Within r2SCAN+U, orthorhombic AsFeO4 (space group Imma, #74) is found to have a mean phonon frequency (Fe) of 244 cm-1, a mean phonon frequency (As) of 324 cm-1 and a mean phonon frequency (O) of 467 cm-1.
trigonal calcium tin bromide Ca2SnBr6 (space group P-31m, #162) was studied in r2SCAN+rVV10, where its mean phonon frequency (Ca) equals 175 cm-1, its mean phonon frequency (Sn) equals 85 cm-1 and its mean phonon frequency (Br) equals 93 cm-1.
ZnSnSbP (space group I212121) was studied in r2SCAN+rVV10, where its mean phonon frequency equals 169 cm-1, its Debye temperature of the mean phonon frequency equals 324 K, its widest phonon gap equals 68 cm-1, its zero point energy equals 31.4 meV/atom and its isochoric specific heat at 298 K equals 0.276 J/(g K).
cubic nickel zinc germanide Ni2Zn3Ge (space group Fd-3m, #227) was studied in r2SCAN meta-GGA, where its mean phonon frequency (Ni) equals 189 cm-1, its mean phonon frequency (Zn) equals 127 cm-1 and its mean phonon frequency (Ge) equals 187 cm-1.
Within r2SCAN+U, monoclinic K2Co(HPO3)2·2H2O (space group C2/m, #12) is found to have a mean phonon frequency (K) of 125 cm-1, a mean phonon frequency (Co) of 201 cm-1, a mean phonon frequency (H) of 1607 cm-1, a mean phonon frequency (P) of 580 cm-1 and a mean phonon frequency (O) of 444 cm-1.
Within r2SCAN+U, orthorhombic lithium vanadium bromide Li2VBr4 (space group Cmmm, #65) is found to have a mean phonon frequency (Li) of 207 cm-1, a mean phonon frequency (V) of 191 cm-1 and a mean phonon frequency (Br) of 105 cm-1.
Within r2SCAN meta-GGA, AlNb(PO4)2(SO4) (space group Cc) is found to have a mean phonon frequency (Al) of 396 cm-1, a mean phonon frequency (Nb) of 281 cm-1, a mean phonon frequency (P) of 654 cm-1, a mean phonon frequency (S) of 710 cm-1 and a mean phonon frequency (O) of 525 cm-1.
YCuMgSe3 (space group P21/m) was studied in r2SCAN meta-GGA, where its mean phonon frequency (Y) equals 131 cm-1, its mean phonon frequency (Cu) equals 127 cm-1, its mean phonon frequency (Mg) equals 202 cm-1 and its mean phonon frequency (Se) equals 139 cm-1.
Sb4Se3S3 (space group Pmc21) was studied in r2SCAN+rVV10, where its mean phonon frequency (Sb) equals 100 cm-1, its mean phonon frequency (Se) equals 131 cm-1 and its mean phonon frequency (S) equals 203 cm-1.
tetragonal Al2AsCuSe2 (space group I-4m2, #119) was studied in r2SCAN meta-GGA, where its mean phonon frequency (Cu) equals 117 cm-1, its mean phonon frequency (Al) equals 303 cm-1, its mean phonon frequency (As) equals 181 cm-1 and its mean phonon frequency (Se) equals 159 cm-1.
Within r2SCAN meta-GGA, Hf2FeNiBi2 (space group I-42d) is found to have a mean phonon frequency (Hf) of 121 cm-1, a mean phonon frequency (Fe) of 232 cm-1, a mean phonon frequency (Ni) of 196 cm-1 and a mean phonon frequency (Bi) of 115 cm-1.
Within r2SCAN+rVV10, orthorhombic Ca2Se4Si (space group Ama2, #40) is found to have a mean phonon frequency (Ca) of 149 cm-1, a mean phonon frequency (Si) of 373 cm-1 and a mean phonon frequency (Se) of 138 cm-1.
monoclinic manganese zirconium telluride MnZrTe3 (space group P2_1/m, #11) was studied in r2SCAN+rVV10, where its mean phonon frequency (Mn) equals 126 cm-1, its mean phonon frequency (Zr) equals 154 cm-1 and its mean phonon frequency (Te) equals 109 cm-1.
Nb4Co2C (space group Fd-3m) was studied in r2SCAN meta-GGA, where its mean phonon frequency (Nb) equals 187 cm-1, its mean phonon frequency (Co) equals 173 cm-1 and its mean phonon frequency (C) equals 599 cm-1.
Within r2SCAN meta-GGA, orthorhombic intermetallic SrMg2Au (space group Cmcm, #63) is found to have a mean phonon frequency (Sr) of 95 cm-1, a mean phonon frequency (Mg) of 190 cm-1 and a mean phonon frequency (Au) of 67 cm-1.
cubic intermetallic YbCd (space group Pm-3m, #221) was studied in r2SCAN meta-GGA, where its mean phonon frequency (Yb) equals 75 cm-1 and its mean phonon frequency (Cd) equals 79 cm-1.
rhombohedral strontium palladium oxide Sr2Pd3O8 (space group R-3m, #166) was studied in r2SCAN meta-GGA, where its mean phonon frequency (Sr) equals 156 cm-1, its mean phonon frequency (Pd) equals 259 cm-1 and its mean phonon frequency (O) equals 453 cm-1.
Within r2SCAN meta-GGA, MgAl2Si2 (space group P-3m1) is found to have a mean phonon frequency (Mg) of 158 cm-1, a mean phonon frequency (Al) of 260 cm-1 and a mean phonon frequency (Si) of 272 cm-1.
Within r2SCAN meta-GGA, tetragonal Ba2F2Fe2OSe2 (space group I4/mmm, #139) is found to have a mean phonon frequency (Ba) of 104 cm-1, a mean phonon frequency (Fe) of 143 cm-1, a mean phonon frequency (O) of 307 cm-1, a mean phonon frequency (Se) of 133 cm-1 and a mean phonon frequency (F) of 237 cm-1.
Within r2SCAN+U, orthorhombic silver nickel gold oxide AgNiAuO4 (space group Imma, #74) is found to have a mean phonon frequency (Ag) of 98 cm-1, a mean phonon frequency (Ni) of 229 cm-1, a mean phonon frequency (Au) of 179 cm-1 and a mean phonon frequency (O) of 407 cm-1.
tetragonal bismuth nickel iridium oxide BiNiIrO6 (space group P4_2nm, #102) was studied in r2SCAN+U, where its mean phonon frequency (Bi) equals 142 cm-1, its mean phonon frequency (Ni) equals 225 cm-1, its mean phonon frequency (Ir) equals 205 cm-1 and its mean phonon frequency (O) equals 445 cm-1.
Within r2SCAN meta-GGA, triclinic La2(HPO3)3·2H2O (space group P-1, #2) is found to have a mean phonon frequency (La) of 132 cm-1, a mean phonon frequency (H) of 1563 cm-1, a mean phonon frequency (P) of 583 cm-1 and a mean phonon frequency (O) of 448 cm-1.
NiAs-type ILa was studied in r2SCAN+rVV10, where its mean phonon frequency (La) equals 96 cm-1 and its mean phonon frequency (I) equals 97 cm-1.
monoclinic B2Ba3S6 (space group C2/c, #15) was studied in r2SCAN+rVV10, where its mean phonon frequency (Ba) equals 87 cm-1, its mean phonon frequency (B) equals 623 cm-1 and its mean phonon frequency (S) equals 233 cm-1.